## rhombohedral As3 B1 Ga4 Sb2 [R3m], (112̄0) slab, 8.0-Å-thick slab
HSE results
electron affinity: 3.99 eV

## hexagonal As1 La1 Pt1 [P6₃/mmc], P_As, 1 of 12 replaced
rev-vdW-DF2 results
density of states within about 0.4 eV of the Fermi level: 0.345 states/eV per atom

## tetragonal ordered Hf₀.₅Zr₀.₅Ag [P4mm], (110) slab, 4.8-Å-thick slab
r2SCAN+SOC results
work function: 4.04 eV

## orthorhombic Mo1 S8 Ta2 Zr1 [Pmm2], neutral V_S (next to 2 Mo and 1 Ta), simulation box of 24 atoms
MVS results
remark: doubtful: the cells may be in different spin or electronic states, so their differences needn't come from the stated change
density of states within about 0.4 eV of the Fermi level: 0.449 states/eV per atom
net spin moment of the cell: 0.049 μB
largest spin moment on one atom: 0.021 μB